Calculated properties

Q: What does HSE06 give for an O self-interstitial next to interstitial H in monoclinic hafnium dioxide (P21/c, #14) (spin magnetic moments of 1 and 0 μB in charge states -2 and -3, respectively, metastable in charge state -3) (remark: one charge is never the lowest (negative U); the pair isn't bound at some charges; the host also self-traps holes; such energies were too low in their lab check)?
A: The vertical emission energy if radiative (hole capture at charge -3) is 0.94 eV.

Q: What does r2SCAN+rVV10//rev-vdW-DF2 give for SiH2CH3 adsorbed on Si-terminated tetragonal MoSi2(112) precovered with 1.8 C6H6 per nm² (1.65 nm² cell) (remark: the same calculation in rev-vdW-DF2 missed its lab check on clean surfaces; the clean surface's cell may differ in width)?
A: The change in adsorption energy from the clean surface (positive if weaker) is 0.22 eV.

Q: What does rev-vdW-DF2 give for MoI4* → MoI3* + I* on Mo(110) precovered with 3.6 C2H5/nm² (periodic surface cell of 1.12 square nanometres) (remark: the barrier may be too high, as the path starts above the reactants' lowest state; the saddle has no imaginary mode on a rigid slab; the layer rearranges into a higher form than its reference, and a lower one may exist)?
A: The Mo-I distance in the transition state (breaking bond) is 3.04 Å, the net Bader charge on the adsorbate in the transition state is -1.20 e and the zero-point correction to the forward barrier is -0.01 eV.

Task: estimate the DD-r2SCAN result for O on the C site next to Ge on the Si site in 4H-carborundum (P63mc, #186) (lowest-energy configuration for each charge state) (remark: not checked against measurements).
Answer: relaxation volume (charge 0) 5.1 Å³, slope of the formation energy with tensile biaxial strain in the (001) plane (charge 0) -96 meV/%, slope of the formation energy with tensile strain under uniaxial stress along [100] (charge 0, minimum over orientations) -117 meV/% and slope of the formation energy with tensile strain under uniaxial stress along [100] (charge 0, maximum over orientations) 97 meV/%

Q: What does B3LYP-D4/C-PCM give for the hydrolytic splitting of the Ge–Ge bond of the Ge model cluster GeH(GeH3)2-GeH3 in water with the help of H3PO4 (3 extra explicit H2O, [etchant] = 1 M, direct route, no adduct) (remark: this method missed its lab check; rough, as its top isn't a saddle; ωB97M-V's barriers for Ge and SiGe are far above those from measured etch rates)?
A: The Gibbs energy rise at 25 °C (between the two points that set ωB97M-V's barrier) is 187.8 kJ/mol.

Task: estimate the r²SCAN result for InGaZnO4 (space group R3m) doped with 1.4×10²¹ cm⁻³ Re on 11.1% of the In sites (crystal with layered Ga/Zn ordering, ordered array of neutral dopants, undoped r2SCAN cell) (remark: not checked against measurements).
Answer: mean linear lattice strain if the cell were freed 0.077 %, lattice strain along c if the cell were freed 0.103 %, lattice strain perpendicular to c if the cell were freed 0.064 %, linear lattice strain per dopant density 0.57 Å³ and calculated change in the band gap from the dopants' lattice strain alone -0.010 eV

Task: estimate the optB88-vdW//rev-vdW-DF2 result for the reaction HI* → H* + I* on Ru/Si-terminated CsCl-type RuSi(110) precovered with 5.1 I per nm² (periodic surface cell of 0.97 square nanometres) (remark: the same calculation in rev-vdW-DF2 missed its lab check on clean surfaces' barriers; the layer rearranges into a higher form than its reference, and a lower one may exist).
Answer: reverse activation barrier from the separately adsorbed products 0.61 eV

Task: estimate the HSE06 result for Ge on the Cd site in Mg3CdTe4 (P-43m, #215) (chemically ordered alloy).
Answer: zero phonon line (electron capture at charge +1) 1.71 eV, relaxation energy (electron capture at charge +1) 0.37 eV, mean phonon energy (electron capture at charge +1) 22 meV, lower bound on the Huang Rhys factor (electron capture at charge +1) 17.1, classical barrier to nonradiative capture (electron capture at charge +1) 1.19 eV and emission peak if radiative (electron capture at charge +1) 1.34 eV

Task: estimate the PBEsol on r2SCAN geometries result for vacancy-mediated migration of In in Ru2Al3 (I4/mmm, #139) (substitutional on the Ru site, paired with V_Ru) (remark: not checked against measurements).
Answer: solute-vacancy binding energy (positive if they attract) 0.34 eV

Q: What does HSE06 + transition-state theory with a kT/h prefactor give for a Ge dangling bond bonded to two Si atoms and one Ge atom near the interface between SiO2 and fully relaxed Si0.5Ge0.5(001) (0.9 Å into the Si0.5Ge0.5 from interface 1, total charge 0, reaction: Ge-H → bare Ge + H in a nearby bond) (remark: one path at one site in one model; this method missed its lab check)?
A: The log10 of the zero-point-corrected forward rate per second (at 125 °C) is -14.4 and the log10 of the zero-point-corrected forward rate per second (at 400 °C) is -3.0.

Task: estimate the r2SCAN+rVV10 result for a wurtzite AlN(0001) film sandwiched between two Pt(111) electrodes under short-circuit boundary conditions (8 cation planes thick, fcc Pt strained to fit the film, abrupt single-domain model, with 1/3 N removed and 1/3 O added for each outermost cation at its top interface, polarized toward the top interface, at the interface that the polarization points away from) (remark: not checked against measurements; an electrode reconstructed).
Answer: distance from the film's outermost cations to the electrode's first plane 2.63 Å, buckling of the electrode's first plane 0.33 Å, Bader charge of the nearer half of the electrode 1.21 e/nm², mean Bader charge of the film's outermost N -1.95 e and greatest height of the film's N beyond its outermost cations 0.52 Å

Task: estimate the finite-field PBEsol result for those unreacted N-H bonds that were held in place (5 per cell) around the step N-H* + MoO2Cl2 → N-MoO2Cl* + HCl on AlN(10-10), with one NH2 on each top Al and one H on each top N (0.9 nm² cell) (remark: not checked against measurements; the product may have lower forms; each bond is taken as a local mode).
Answer: summed infrared intensity of their stretches (after the step, field normal to the surface) 110 km/mol

Task: estimate the r2SCAN+rVV10 result for the etch step *OH + *OH → *O + H2O(g) (H2O forming from OH and a neighbouring OH; once the site has reacted with 2 HCl) on clean m-ZrO2(-111) (in-plane supercell area: 1.33 nm2).
Answer: O-H distance at the transition state (a bond that the reaction forms) 1.19 Å, O-H distance at the transition state (a bond that the reaction breaks) 1.31 Å, O-Zr distance at the transition state (a bond that the reaction breaks, shorter of two) 2.23 Å, O-Zr distance at the transition state (a bond that the reaction breaks, longer of two) 2.61 Å and lower bound on the transition state's imaginary frequency 1083 cm-1

Task: estimate the ωB97M-V/SMD//B3LYP-D4 result for Br2 oxidation of the Si-Si bond in SiH3-SiH3, a cluster model of silicon, in water (oxidation in a single elementary step, 1 molar etchant, 3 more waters included explicitly) (remark: this method missed its lab check; the change with temperature is unreliable).
Answer: Gibbs energy barrier at 80 °C (largest rise from the reactants or any minimum reached first) 99.3 kJ/mol and log10 of the Eyring rate per bond in s⁻¹ (80 °C, 1 mol/L of etchant) -1.8

Q: What does ωB97M-V/C-PCM//B3LYP-D4 give for aqueous-phase rupture of the Si–O linkage by the OH⁻ ion in titanium silicate modeled as the cluster SiF3-OTi(OH)3 (associative pathway, 3 additional explicit waters, etchant concentration 1 mol/L) (remark: this method missed its lab check; in ωB97M-V/SMD it lies below a neighboring minimum, so is no barrier from that side; includes the metal's uptake of water; the metal may hold too few waters; forms with a further bridge, which can be much lower, were left out)?
A: The Gibbs energy of the third transition state relative to the separated reactants (H transfer, 25 °C) is -52.9 kJ/mol.

Task: estimate the r2SCAN with semicore states result for an O atom (bonded to 1 In and 3 Zn at 1.93 to 2.12 Å) in amorphous In-Zn-O with In:Zn = 1:3 (defect-free, melt-quenched sample 6) (remark: such values missed their lab check; a learned potential made the glass).
Answer: quadrupole coupling C_Q of ¹⁷O 2.15 MHz

Task: estimate the HSE06-D3(BJ)//r2SCAN+rVV10 result for the reaction Zr(NMe2)4 → Zr(NMe2)3* + NMe2* (dissociative adsorption) on bare anatase TiO2(101) (computational cell spanning 1.16 nm^2) (remark: r2SCAN+rVV10 missed its lab check on barriers; a higher saddle may lie on the way; crowded by its periodic images; the saddle covers only a later part of the step).
Answer: activation barrier (from the adsorbed state) 0.78 eV, transition-state energy (relative to the separated reactants) -3.16 eV and overall barrier (largest rise from any state to a later one) 0.78 eV

Q: What does HSE06 on r2SCAN geometries give for a Ga atom (bonded to 5 O; 3.68 Å from the defect) at interstitial H (charge +1; as a hydroxyl; nearest metals Ga at 2.4 Å, Ga at 2.5 Å, Zn at 2.8 Å, In at 3.4 Å and Zn at 3.5 Å) in amorphous In-Ga-Zn-O (In:Ga:Zn = 1:3:6) (remark: such values missed their lab check; a learned potential made the glass)?
A: The quadrupole coupling C_Q of ⁷¹Ga is 27.5 MHz.

Q: What does PBEsol with a finer k-mesh on r2SCAN+rVV10 geometries give for a zero-bias MIM junction of FE Hf0.5Zr0.5O2(001) (Pca2_1) with V(110) on both sides (monodomain ferroelectric 8 cation layers thick, bcc V strained to be commensurate with it, ordered cation sublattice, sharp interfaces, zero of polarization at cubic fluorite) (remark: the same calculation in r2SCAN+rVV10 missed its lab check; includes any change in the interface's bonding)?
A: The change in the electron barrier on polarization switching (pointing away from the electrode minus toward it) is 0.37 eV.

Task: estimate the r²SCAN result for interstitial H next to a missing N atom in boron nitride (F-43m, #216) (charge 0, C3v symmetry, local vibrational mode: the only one, mainly a stretch of B-H).
Answer: harmonic wavenumber 3234 cm-1, harmonic wavenumber (D in place of the defect's H) 2370 cm-1 and harmonic wavenumber (¹⁰B in place of ¹¹B at a B 1.10 Å from the defect's H) 3245 cm-1

Task: estimate the optB88-vdW on rev-vdW-DF2 geometries result for an ordered monolayer of the phosphonic acid C12H27O3P (R-PO(OH)2 → RPO3H* + H*, R = dodecyl, H* on a surface anion) on bare wurtzite ZnO(10-10) (packing density 2.98 molecules/nm², 1 per supercell) (remark: this kind of calculation missed its lab check; such changes were mostly too negative).
Answer: change in work function on coating (the step in the vacuum level, with no band bending) -0.61 eV

Task: estimate the PBEsol on HSE06 geometries result for a missing Ga atom next to S on the P site in gallium(III) phosphide (charge -1, spin 1/2, about Cs symmetry, nucleus: P with 4 Ga at 2.36 to 2.38 Å, 3.97 Å from the atom with the most spin, mean of 2 alike) (remark: the isotropic part lacks core polarization; in a test radical the isotropic part was over 25% off the all-electron value).
Answer: isotropic ³¹P hyperfine coupling a 15.2 MHz and axial ³¹P hyperfine coupling b (A∥ = a + 2b) 9.03 MHz

Task: estimate the rev-vdW-DF2 result for F at a subsurface interstitial site of the Ni/Si-terminated NiSi(010) surface (lattice parameters b < a < c, adsorbed F at 10.4 atoms/nm² (6 per cell), the weakest-bound one placed in its lowest-energy site up to 2.15 Å deep, others left on the surface) (remark: a whole plane shifted sideways, so it may depend on the slab's size; metastable, as a structure with a displaced host atom lies lower).
Answer: height of F above the clean surface's top atoms -2.06 Å, distance from F to the nearest Si 1.72 Å, distance from F to the nearest Ni 2.13 Å, distance from F to the nearest other F of the layer 4.50 Å and Bader charge of F -0.89 e

Task: estimate the LAK on r2SCAN geometries result for the F-43m phase of InAs with Sb-for-As substitution at 6.25% of the As positions (doping level 1.1×10²¹ cm⁻³) (periodically repeated neutral impurity, at the pure host's r2SCAN+rVV10 lattice constants, SOC not included) (remark: not checked against measurements).
Answer: dopant scattering potential for electrons (rms matrix element times cell volume, between states 1.03 Å⁻¹ apart and 1.19 eV from the band edge) 46 eV Å³

Task: estimate the r2SCAN+rVV10//rev-vdW-DF2 result for the reaction Ni(iPr-amd)2* → Ni(CH3CH(CH3)NC(CH3)NC(CH3)CH3)(iPr-amd)* + H* on Al-terminated Ni2Al3(10-11) (iPr-amd: N,N'-diisopropylacetamidinate) (remark: the same calculation in rev-vdW-DF2 missed its lab check; the barrier may be far too high, as the path may not begin at the reactant's lowest pose).
Answer: activation barrier from the adsorbed reactant 1.63 eV and energy of the transition state relative to the gas-phase reactant -3.62 eV

Q: What does PBEsol give for polar orthorhombic (Pca21) HfO2 with Al on 12.5% of the cation sites and compensating vacancies on 3.12% of the O sites (clamped to the polar phase's (001) plane at -2% biaxial strain, in its own lowest orientation, one quasi-random Hf28Al4O62 cell) (remark: not checked against measurements)?
A: The shortest edge of the pseudocubic cell is 4.877 Å, the middle edge of the pseudocubic cell is 5.139 Å and the longest edge of the pseudocubic cell is 5.275 Å.

Q: What does r²SCAN give for monoclinic (P21/c) Hf0.5Zr0.5O2 with Y on 6.25% of the cation sites and W on 3.12% of the cation sites (stress-free, one quasi-random Zr15Hf14Y2WO64 cell) (remark: not checked against measurements)?
A: The mean optical permittivity is 4.73.

Q: What does r2SCAN molecular dynamics give for a recoiling Se atom in WSe2 (2H polytype, bonded to 3 W, 150-atom cell at 0 K, at r2SCAN+rVV10's lattice, kicked along [0.8 -1 0.2 -0.14], 60° from pointing at a bonded neighbour, on a line that passes 1.5 Å from the Se atom 3.0 Å ahead, one trajectory after a recoil of 15.7 eV) (remark: may be off, as a trajectory didn't conserve energy well)?
A: The kinetic energy of the struck atom (at 62.92 fs) is 4.28 eV, the kinetic energy of the struck atom (at 91.9 fs) is 1.59 eV, the kinetic energy of the struck atom (at 141.38 fs) is 0.42 eV, the kinetic energy of the struck atom (at 209.96 fs) is 0.07 eV, the kinetic energy of the struck atom (at 314.96 fs) is 0.72 eV and the kinetic energy of the struck atom (at 464.96 fs) is 0.08 eV.

Task: estimate the PBEsol on rescaled r2SCAN geometries result for cleavage through a sheet of Ta on Ru sites in the (0001) plane of Ru (P63/mmc) (3.95 Ta per nm² or 1 per 4 primitive cells of the plane, neutral cell, cut between atomic planes 2.13 Å apart) (remark: the same calculation in r2SCAN missed its lab check).
Answer: change in the relaxed work of separation per Ta atom (its segregation energy from the crystal to the new surface, negative if it embrittles) -0.15 eV and relative change in the relaxed work of separation (from the pure crystal's) -1.5 %

Q: What does r²SCAN give for vacancy-mediated migration of Ti in osmium (P63/mmc, #194) (substitutional on the Os site, paired with V_Os) (remark: not checked against measurements)?
A: The migration barrier (within the (001) plane) is 3.20 eV, the upper bound on the migration barrier (in all three dimensions) is 3.29 eV, the top of the highest hop in which the guest moves (above the lowest guest-vacancy pair) is 1.52 eV and the solute-vacancy binding energy (positive if they attract) is 0.09 eV.

Task: estimate the r2SCAN+rVV10 result for the band of the bend of OH bonded to Sn (mixed with the Si-O stretch of OH bonded to Si; motion of the slab's own bonds; the higher in wavenumber of 2 such; one mode per cell) at the reacting site before the step Sn-O-H* + HfCl4 → Sn-O-HfCl3* + HCl (earlier: SnCl4 binds at O-H and loses Cl as HCl, then H2O replaces the grafted group's Cl with OH, releasing HCl (three times)) on (101)-oriented alpha-cristobalite SiO2 with 4.9 Q3 Si-OH surface sites per nm² (slab model with a cell area of 1.6 nm²) (remark: such values missed their lab check in r2SCAN+rVV10).
Answer: harmonic wavenumber 992 cm-1

Q: What does ωB97M-V/C-PCM//B3LYP-D4 give for HF2⁻ attack on the Si-O bond of Si(C(CH3)3)(OH)2-OSiH3 in water (cluster model of a low-k dielectric or a silane monolayer) (associative pathway, 3 additional explicit waters, etchant concentration 1 mol/L) (remark: this method missed its lab check)?
A: The Gibbs energy of the reactant complex relative to the separated reactants (25 °C) is 11.3 kJ/mol, the Gibbs energy of the first transition state relative to the separated reactants (Si-F forms, 25 °C) is 69.9 kJ/mol, the Gibbs energy of the intermediate relative to the separated reactants (adduct, 25 °C) is 59.0 kJ/mol, the Gibbs energy of the second transition state relative to the separated reactants (Si-O breaks and H transfer, 25 °C) is 62.9 kJ/mol and the Gibbs energy of the product complex relative to the separated reactants (25 °C) is 12.0 kJ/mol.